ZnNi8 in I4/mmm was studied in r²SCAN, where its density of states within about 0.2 eV of the Fermi level equals 1.144 states/eV per atom, its spin polarisation near the Fermi level equals -70.23 % and its largest spin moment on one atom equals 0.615 μB.
NaFe2BiO6 in R3 (no spin) was studied in LDA (remark: doubtful: it includes the strain energy of another functional's geometry), where its energy relative to the ferromagnetic start equals 350.4 meV per Fe atom.
Within r²SCAN+D3(BJ), SrIn2O4 in C2/m (on the lattice of SrBi2O4) is found to have an electron effective mass of 0.31 electron masses.
Within PBEsol, PbZn2S3 in P3m1 is found to have a hole mass (harmonic mean over directions) of 0.562 m_e.